First-principles data

formula & theory & remark & result \\
\hline
crystalline Zr$_{3}$HfC$_{4}$ deposited on ZrO$_{2}$, interfacial oxygen 4.5 nm⁻² & DFT-r2SCAN & a learned potential made the glass & work function of the parted electrode 4.605 eV \\
crystalline CuW deposited on ZrO$_{2}$, interfacial oxygen 4.5 nm⁻² & DFT-r2SCAN & a learned potential made the glass & work function of the parted electrode 5.298 eV; unrelaxed work of separation 2.813 J/m² \\
crystalline Ta3Hf on amorphous Al2O3 with 4.5 O/nm² between them & DFT-r2SCAN & a learned potential made the glass & work function of the parted electrode 4.281 eV; unrelaxed work of separation 2.341 J/m² \\
crystalline Al3Hf on amorphous Al2O3 with 2 O/nm² between them & DFT-r2SCAN & a learned potential made the glass & work function of the parted electrode 4.101 eV; unrelaxed work of separation 2.487 J/m² \\
MgZn deposited on HfO$_{2}$ & DFT-r2SCAN & a learned potential made the glass & work function of the parted electrode 3.498 eV; unrelaxed work of separation 1.852 J/m² \\
crystalline HfTiC2 on amorphous Al2O3 & DFT-r2SCAN & a learned potential made the glass & work function of the parted electrode 4.152 eV; unrelaxed work of separation 1.453 J/m² \\
Nb$_{3}$Sb deposited on HfO$_{2}$ & DFT-r2SCAN & a learned potential made the glass & work function of the parted electrode 3.891 eV; unrelaxed work of separation 1.226 J/m² \\
crystalline Ir$_{3}$Pd deposited on ZrO$_{2}$, interfacial oxygen 4.5 nm⁻² & DFT-r2SCAN & a learned potential made the glass & work function of the parted electrode 6.280 eV; unrelaxed work of separation 2.016 J/m² \\
largely disordered Cd deposited on Al$_{2}$O$_{3}$, interfacial oxygen 4.5 nm⁻² & DFT-r2SCAN & a learned potential made the glass & work function of the parted electrode 4.785 eV \\
AlRu deposited on ZrO$_{2}$ & DFT-r2SCAN & a learned potential made the glass & work function of the parted electrode 4.162 eV; unrelaxed work of separation 2.613 J/m² \\
LuW deposited on Al$_{2}$O$_{3}$ & DFT-r2SCAN & a learned potential made the glass & work function of the parted electrode 2.981 eV; unrelaxed work of separation 3.311 J/m² \\
crystalline ScZrC$_{2}$ deposited on HfO$_{2}$, interfacial oxygen 7 nm⁻² & DFT-r2SCAN & a learned potential made the glass & work function of the parted electrode 5.434 eV \\
crystalline HfTaC$_{2}$ deposited on ZrO$_{2}$, interfacial oxygen 7 nm⁻² & DFT-r2SCAN & a learned potential made the glass & work function of the parted electrode 5.226 eV \\
AlSb deposited on Al$_{2}$O$_{3}$ & DFT-r2SCAN & a learned potential made the glass & work function of the parted electrode 4.192 eV; unrelaxed work of separation 1.518 J/m² \\
Ni$_{3}$Pt deposited on Al$_{2}$O$_{3}$ & DFT-r2SCAN & a learned potential made the glass & work function of the parted electrode 4.619 eV; unrelaxed work of separation 1.373 J/m² \\
largely disordered Hf$_{3}$Pt deposited on HfO$_{2}$, interfacial oxygen 4.5 nm⁻² & DFT-r2SCAN & a learned potential made the glass & work function of the parted electrode 3.947 eV \\